- RhGe/ZnO (0001): r²SCAN interface energy per unit area 1.51 J m-2
- P63/mmc LiNbO2(0001) on C2/c Ta2O5(100): r²SCAN+rVV10 with HSE06 band edges barrier height for holes going from LiNbO$_2$ to Ta$_2$O$_5$ 4.87 eV, barrier height for electrons going from Ta$_2$O$_5$ to LiNbO$_2$ 2.54 eV